r²SCAN run on Nb₄CoPt₃Al₄ (Pm), [010] axis strained by -2.4%, remaining dimensions unchanged finished: mean nearest-neighbor separation = 2.490 angstrom, shortest Pt–neighbor distance in the first coordination shell = 2.389 angstrom, maximum first-shell Pt–neighbour separation r_max = 2.532 angstrom
r²SCAN run on HfZrTaS6, sheet, +2.4% biaxial strain in its plane finished: mean nearest-neighbor separation = 2.516 angstrom, thickness excluding van der Waals radii = 2.892 angstrom, shortest Zr–neighbor distance in the first coordination shell = 2.567 angstrom, maximum first-shell Zr–neighbour separation r_max = 2.602 angstrom
HSE06+D3 run on C₃H₃BrN₂O₃ (P2₁/m), +1% (100) biaxial strain, out-of-plane dimension fixed finished: mean nearest-neighbor separation = 1.270 angstrom, shortest O–neighbor distance in the first coordination shell = 1.221 angstrom, maximum first-shell O–neighbour separation r_max = 1.440 angstrom
r²SCAN run on HfGeO₄ (hafnium germanate) (C2/m) (remark: doubtful: two programs disagree under PBEsol) finished: mean nearest-neighbor separation = 1.837 angstrom